Within DFT-LDA, NbTaV5 [No. 2] (remark: doubtful: it includes the strain energy of another functional's geometry) is found to have an excess enthalpy over a mechanical mixture of R-3 Ta6Nb and R-3 V6Nb of 25.11 meV atom⁻¹.